We ran DFT-HSE06 on Mn2Ta2O7 (C2/m) and found that its computed smallest direct band-gap energy E$_{g}$,dir is 4.29 eV and its computed band-gap energy (incl. SOC) is 4.17 eV.
When orthorhombic Cu$_{2}$CdO$_{3}$ (Pmmn) is calculated with DFT-HSE06, the computed smallest direct band-gap energy E$_{g}$,dir is 2.95 eV.
When orthorhombic SrSi$_{2}$O$_{5}$ (Cmce) is calculated with DFT-HSE06, the computed smallest direct band-gap energy E$_{g}$,dir is 6.23 eV and the computed band-gap energy (incl. SOC) is 6.23 eV.
When monoclinic Ba$_{12}$FeSi$_{3}$S$_{20}$ (Pm) is calculated with DFT-HSE06, the computed smallest direct band-gap energy E$_{g}$,dir is 1.00 eV.
When RbPaH2Cl8 (P-1) is calculated with DFT-HSE06, the computed smallest direct band-gap energy E$_{g}$,dir is 4.30 eV, the computed band-gap energy (incl. SOC) is 4.12 eV and the computed minimum direct band gap with spin-orbit coupling is 4.12 eV.
When C8H16Cl6O5Re2 (P-1) is calculated with r2SCAN+rVV10, the computed smallest direct band-gap energy E$_{g}$,dir is 1.17 eV and the computed band-gap energy (incl. SOC) is 1.07 eV.
When PtAuCl4 (P-1) is calculated with DFT-HSE06, the computed smallest direct band-gap energy E$_{g}$,dir is 1.49 eV and the computed band-gap energy (incl. SOC) is 1.33 eV.
We ran r2SCAN+rVV10 on monoclinic SrCdInBr$_{5}$ (C2/c) and found that its computed smallest direct band-gap energy E$_{g}$,dir is 3.37 eV.
We ran DFT-HSE06 on Cu12Mo3O16(SO4)5 (Pm) and found that its computed smallest direct band-gap energy E$_{g}$,dir is 2.97 eV.
We ran DFT-HSE06 on trigonal CsHgGa$_{2}$I$_{8}$ (P$\bar{3}$) and found that its computed smallest direct band-gap energy E$_{g}$,dir is 0.72 eV and its computed band-gap energy (incl. SOC) is 0.51 eV.
We ran DFT-HSE06 on trigonal SrFeOsO$_{6}$ (P312) and found that its computed smallest direct band-gap energy E$_{g}$,dir is 0.80 eV.
We ran DFT-HSE06 on K2GaB5O10·4H2O (C2221) and found that its computed smallest direct band-gap energy E$_{g}$,dir is 6.69 eV and its computed band-gap energy (incl. SOC) is 6.69 eV.